At the HSE level, Al5 Be4 In4 Li1 N20 Si6 (Pc, No. 7) shows a calculated minimum direct band gap of 4.62 eV and an energy above the convex hull of competing phases of 66 meV per atom.

According to r²SCAN, the (21-30) surface of HfNbMn3Fe (P63mc) has a surface energy γ of 2.40 J m⁻².

According to r²SCAN, Ga7B3 (R-3m) has a ΔH_f of 0.18 eV atom⁻¹.

According to r2SCAN+U, Mn1 O5 Sr3 (P4/nmm, No. 129) has a calculated density of 5.30 g/cc and an energy above the convex hull of competing phases of 5 meV per atom.

At the the learned potential PET-OMATPES, at its own relaxed structure and not DFT's level, As3 Co1 Cu1 Mg1 Zn2 (P1, No. 1) shows a MLIP-relaxed volume of 16.35 Å³/atom, an E_f (MLIP energies, MLIP-relaxed geometries) of -0.228 eV atom⁻¹ and an energy relative to competing phases from a machine-learning potential at its own optimized geometries of 113 meV per atom.

At the r2SCAN+rVV10 level, Ge1 Pb1 S8 Sn6 (R3, No. 146) shows a shear modulus of elasticity of 8 GPa and a Young's modulus of 21 GPa.

At the HSE level, As1 Rb3 S2 Se1 Te1 (P2₁/c, No. 14) shows a net magnetic moment μ of 0.00 μB/atom.

At the r2SCAN+rVV10 level, Mg1 Te3 Zr1 (Pc, No. 7) shows a ΔH_f of -1.00 eV atom⁻¹.

According to r2SCAN+rVV10, P2Se5 (P-1) (no spin) has a calculated electronic band gap of 1.12 eV.

According to r²SCAN, Fe2 Ir1 Pt2 (I4/mmm, No. 139) has a shear modulus of elasticity of 100 GPa and a Young's modulus of 264 GPa.

At the r2SCAN+rVV10 level, rhombohedral BS shows a calculated density of 2.59 g/cc and a cohesion energy of 5.18 eV atom⁻¹.

At the PBE0 level, Mo2 O5 (C2/c, No. 15) shows a calculated minimum direct band gap of 2.06 eV and a calculated density of 4.29 g/cc.